First-principles data

compound & symmetry & case & functional & remark & result \\
\hline
hexagonal Ni₃InSn₂ & P6/mmm, #191 & - & GGA-PBEsol & doubtful & density of states within about 0.2 eV of the Fermi energy 0.360 states/eV per atom \\
tetragonal PtNi₂Al₃ & P4/mmm, #123 & - & vdW-DF & - & density of states within about 0.2 eV of the Fermi energy 0.399 states/eV per atom \\
orthorhombic Ti₂LiAl₃ & Cmmm, #65 & on the lattice of Ti2ZnAl3 & DFT-LDA & - & density of states within about 0.2 eV of the Fermi energy 0.537 states/eV per atom \\
Y2Mn4SnSi3 & Amm2 & - & MS-B86bl & - & density of states within about 0.2 eV of the Fermi energy 0.482 states/eV per atom; electron spin polarization in an energy window around E_F -26.85 %; maximum site-projected spin moment 2.330 μB \\
cubic ScZrRhCu & F4̄3m, #216 & - & BLYP & - & density of states within about 0.2 eV of the Fermi energy 0.774 states/eV per atom; ⟨v_F⟩ 3.755 10⁵ m/s \\
VWS2Se2 & Cm & - & rVV10 & - & density of states within about 0.2 eV of the Fermi energy 0.567 states/eV per atom \\
SnPbSi & Imm2 & on the lattice of SnGeSi & r²SCAN & - & density of states within about 0.2 eV of the Fermi energy 0.144 states/eV per atom \\
tetragonal Sr₂CuO₄ & I4/mmm, #139 & at 8 GPa & SCAN+rVV10 & - & density of states within about 0.2 eV of the Fermi energy 0.251 states/eV per atom \\
triclinic Mo₈FeW & P1̄, #2 & - & HSE & not the ground state & density of states within about 0.2 eV of the Fermi energy 0.464 states/eV per atom; electron spin polarization in an energy window around E_F 9.17 %; maximum site-projected spin moment 3.388 μB \\
Ca2Pd3Zn & R-3m & - & r2SCAN+SOC & - & density of states within about 0.2 eV of the Fermi energy 0.297 states/eV per atom \\
orthorhombic NbWAsP & Imm2, #44 & - & GGA-PBEsol & - & density of states within about 0.2 eV of the Fermi energy 0.416 states/eV per atom; ⟨v_F⟩ 4.712 10⁵ m/s; G_VRH 114.3 GPa; Hill-averaged Young's modulus 290.7 GPa; isotropically averaged Drude plasma energy 4.222 eV; direction-averaged ρλ 14.88 10⁻¹⁶ Ω m² \\
rhombohedral NbAl₂C₂ & R3̄m, #166 & - & r2SCAN+SOC & - & density of states within about 0.2 eV of the Fermi energy 0.248 states/eV per atom \\
CoAuBi3 & P21/m & - & GGA-PBEsol & - & density of states within about 0.2 eV of the Fermi energy 0.577 states/eV per atom; G_VRH 20.65 GPa; Hill-averaged Young's modulus 55.81 GPa; polycrystalline Poisson's ratio ν (Hill average) 0.351; polycrystalline longitudinal sound velocity 2.706 km/s; v_t (polycrystal) 1.296 km/s \\
cubic Ca & Im3̄m, #229 & - & r²SCAN & - & density of states within about 0.2 eV of the Fermi energy 1.467 states/eV per atom; ⟨v_F⟩ 4.166 10⁵ m/s; structural energy difference ΔE relative to the fcc phase 12.76 meV per atom \\
hexagonal Ti₄C₂PS & P6̄m2, #187 & - & optB88-vdW & - & density of states within about 0.2 eV of the Fermi energy 0.455 states/eV per atom \\
ZrNb3C2N2 & P4/mmm & on the lattice of TiNb3C2N2 & r²SCAN & - & density of states within about 0.2 eV of the Fermi energy 0.346 states/eV per atom \\
tetragonal RbNaIn₂Si₂ & P4mm, #99 & - & GGA-PBEsol & - & density of states within about 0.2 eV of the Fermi energy 0.171 states/eV per atom \\
trigonal Sb₃GaN₄ & P3m1, #156 & - & GGA-PBEsol & - & density of states within about 0.2 eV of the Fermi energy 0.325 states/eV per atom \\
tetragonal WPt₅Al₄ & P4/mmm, #123 & - & HSE & - & density of states within about 0.2 eV of the Fermi energy 0.356 states/eV per atom \\
Na2NiO2 & R-3m & - & PBEsol+SOC & - & density of states within about 0.2 eV of the Fermi energy 0.490 states/eV per atom; maximum site-projected spin moment 1.071 μB; largest magnitude of the atomic orbital moment μ_L 0.094 μB \\
MnFe2Ni3 & P4/mmm & - & HSE & - & density of states within about 0.2 eV of the Fermi energy 0.204 states/eV per atom; electron spin polarization in an energy window around E_F 18.62 %; maximum site-projected spin moment 4.158 μB \\
hexagonal ZrIrGe & P6̄2m, #189 & - & GGA-PBEsol & - & density of states within about 0.2 eV of the Fermi energy 0.553 states/eV per atom; G_VRH 101.9 GPa; Hill-averaged Young's modulus 263.2 GPa; single-crystal elastic constant C11 357.4 GPa; single-crystal elastic constant C12 150.0 GPa; single-crystal elastic constant C13 140.3 GPa \\
A15 Nb₃Ge & - & +1.5% uniaxial strain along [110] & HSE & - & density of states within about 0.2 eV of the Fermi energy 0.824 states/eV per atom; strain energy per atom -3.291 meV per atom; σ_uniaxial (tensile > 0) 2.515 GPa \\
ZrNbAs2 & P-6m2 & - & r2SCAN+rVV10 & - & density of states within about 0.2 eV of the Fermi energy 0.509 states/eV per atom \\
TaTi2SiC4 & P3m1 & -1.6% uniaxial strain along [0001] & DFT-LDA & - & density of states within about 0.2 eV of the Fermi energy 0.289 states/eV per atom; strain energy per atom 1.747 meV per atom; σ_uniaxial (tensile > 0) -2.852 GPa \\
monoclinic In₅PAs₂Sb₂ & C2/m, #12 & - & DFT-LDA & - & density of states within about 0.2 eV of the Fermi energy 0.532 states/eV per atom \\
hexagonal NbRu₅ & P6̄2m, #189 & - & r2SCAN+rVV10 & - & density of states within about 0.2 eV of the Fermi energy 0.969 states/eV per atom \\
trigonal Ge₃S₃Se₂Te & P3m1, #156 & - & DFT-LDA & - & density of states within about 0.2 eV of the Fermi energy 0.327 states/eV per atom \\
tetragonal ZrSn₂Ga & I4/mmm, #139 & - & DFT-LDA & - & density of states within about 0.2 eV of the Fermi energy 0.680 states/eV per atom; ⟨v_F⟩ 4.423 10⁵ m/s; single-crystal elastic constant C11 98.99 GPa; single-crystal elastic constant C12 103.2 GPa; single-crystal elastic constant C13 70.47 GPa; single-crystal elastic constant C33 130.0 GPa \\
cubic Co₃Si & Pm3̄m, #221 & - & HSE & - & density of states within about 0.2 eV of the Fermi energy 0.274 states/eV per atom; electron spin polarization in an energy window around E_F -5.82 %; maximum site-projected spin moment 1.776 μB \\
orthorhombic Sr₂AgAuCu₂Si₄ & C222, #21 & - & HSEsol & - & density of states within about 0.2 eV of the Fermi energy 0.251 states/eV per atom \\
orthorhombic IrPtSi₂ & Pmc2₁, #26 & - & HSE & - & density of states within about 0.2 eV of the Fermi energy 0.105 states/eV per atom \\